{"formula": "GaAlO3", "sg": "#146", "xc": "DFT (PBE)", "E − E(R32 ordering) [meV atom⁻¹]": -1.452}